First-principles data

At the SevenNet-0 (machine-learned potential) level, Ni$_3$CuPtNb in R3m, rhombohedral shows a highest zone-centre vibration of the computed cell of 360.8 cm⁻¹ and an energy of mixing from NbPtCu4 and NbPtNi4 in the F-43m structure of -24.32 meV/atom.
At the r²SCAN level, Na$_6$P$_2$SbSe$_7$ in R3m, rhombohedral (well-separated dopants) shows a net spin moment of the cell of 2 μB, a largest spin moment on one atom of 0.390 μB and an interaction energy of the pair (negative for attraction) of -0.092 eV.
According to r2SCAN+D3(BJ)-ATM, a 2D sheet of monoclinic Sb₂OSSe in C2/m (2 layers) has an ionization energy of 5.34 eV.
According to r²SCAN, Y$_{\mathrm{Ca}}$ (14-fold site) in InAg$_2$AuCa$_4$ in R$\bar{3}$m, rhombohedral (on 1 of 16 sublattice sites) has a density of states within about 0.4 eV of the Fermi level of 0.532 states/eV per atom.
At the GGA-PBEsol level, Ag$_{\mathrm{Si}}$ in stannite ZnCu$_2$SiTe$_4$ (on 1 of 5 sublattice sites) shows a substitution energy of 0.61 eV.
At the GGA-PBEsol level, a NaRbSe(100) slab in P4/nmm, tetragonal (thickness t = 9.6 Å) shows an electron affinity of 1.85 eV.
According to rVV10, S$_{\mathrm{Se}}$ (site 2 of 4) in GaPSe$_4$ in P$\bar{1}$, triclinic (on 1 of 24 sublattice sites) has a substitution energy of -0.41 eV.
According to r²SCAN, Sn$_2$Zr$_8$C$_4$SbAs in Imm2, orthorhombic has a volume of 17.7 Å³/atom.
At the DFT-LDA level, a delta-Al$_3$Pd$_2$(10$\bar{1}$0) slab (thickness t = 18.2 Å) shows a density of states within about 0.2 eV of the Fermi level of 0.294 states/eV per atom.
At the GGA-PBEsol level, Ta$_{\mathrm{W}}$ in tungsten in Im$\bar{3}$m, cubic (on 1 of 32 sublattice sites) shows a substitution energy of -0.51 eV.
At the GGA-PBEsol level, TaSc$_2$MgN$_4$ in P2/m, monoclinic shows a density of states within about 0.4 eV of the Fermi level of 0.153 states/eV per atom.
At the HSE06+D3 level, Ba5SrS3I6 in Cm shows a density of 4.264 g/cm³, a mean distance to the nearest neighbour of 3.244 Å, a lattice constant a of 8.165 Å, a lattice constant b of 14.15 Å, a lattice constant c of 11.33 Å and a β of the conventional cell of 103.9 °.
At the r²SCAN level, P$_{\mathrm{Se}}$ (3-fold site) in a sheet of Ta$_2$PtS$_2$Se$_4$ (P doping level: 25%) (remark: doubtful) shows a work function of 5.69 eV.
At the GGA-PBEsol level, neutral Sn$_{\mathrm{Rh}}$ (site 2 of 2) in SnRh$_4$Sc$_5$ in P4/mmm, tetragonal (40-atom supercell) shows a density of states within about 0.4 eV of the Fermi level of 0.506 states/eV per atom.
According to DFT-LDA, an Au$_2$Y$_3$Ge$_4$(010) slab in C2/m, monoclinic (thickness t = 4.4 Å) (remark: doubtful: it includes the strain energy of another functional's geometry) has a surface energy of 1.21 J/m2.
According to HSE, neutral V$_{\mathrm{La}}$ (14-fold site) in La$_4$Mg$_3$ in P2/m, monoclinic (28-atom supercell) has a density of states within about 0.4 eV of the Fermi level of 1.007 states/eV per atom.
At the r2SCAN+D3(BJ) level, neutral V$_{\mathrm{Br}}$ (site 1 of 2) in SbBrCl$_3$ in P1, triclinic (30-atom supercell) shows a calculated widest gap near the Fermi level of 1.521 eV and a calculated gap between filled and empty levels of 0.525 eV.
At the HSE level, CuSiP$_2$ in I$\bar{4}$2d, tetragonal shows a calculated band gap of 0.00 eV.
According to PBEsol+SOC, Sr$_{\mathrm{Ta}}$ in L21 AlCo$_2$Ta (on 1 of 8 sublattice sites) has a density of states within about 0.4 eV of the Fermi level of 0.606 states/eV per atom, a net spin moment of the cell of 12 μB, a largest spin moment on one atom of 0.866 μB and a largest orbital moment on one atom, in size of 0.047 μB.
At the r2SCAN+rVV10 level, a Co$_2$MnTa(110) slab in Fm$\bar{3}$m, cubic (thickness t = 4.2 Å) shows a surface energy of 3.02 J/m2.
According to OFR2, neutral V$_{\mathrm{Pt}}$ (10-fold site) in BiInPt$_5$ in P4/mmm, tetragonal (28-atom supercell) has a density of states within about 0.4 eV of the Fermi level of 0.410 states/eV per atom.
At the HSE level, a (110) film of WIr3Co2 (about 8 Å thick (on the ordered crystal's own axes), with Ni for the outermost Co) shows a density of states within about 0.2 eV of the Fermi level of 0.416 states/eV per atom, a spin polarisation near the Fermi level of 4.69 % and a largest spin moment on one atom of 2.228 μB.
At the HSE level, CrNb$_3$ in C2/m, monoclinic shows a calculated band gap of 0.00 eV.
According to MVS, Ni$_8$W in I4/mmm, tetragonal has a density of states within about 0.2 eV of the Fermi level of 1.129 states/eV per atom.